{"compound": "amorphous Al2O3 with 7.2 OH/nm²", "system": "bis(ethylcyclopentadienyl)ruthenium adsorbed on a full inhibitor layer of butylphosphonic acid (bound by BuPO3H2 + OH* → PC4H10O3* + H2O; 5.4 per nm²), 1.11 nm² surface unit cell", "method": "transition-state theory on ωB97M-V//r²SCAN+rVV10", "remark": "not checked against measurements; one patch of a glass that a learned potential made; the reference layer relaxed to a lower form; the slab has a lower form; with estimated vibrations", "Arrhenius E_a for molecular desorption at 250 °C [eV]": 0.74, "log10 of the molecular desorption rate constant in s⁻¹ at 150 °C": 9.4, "log10 of the molecular desorption rate constant in s⁻¹ at 250 °C": 11.1, "log10 of the molecular desorption rate constant in s⁻¹ at 350 °C": 12.2}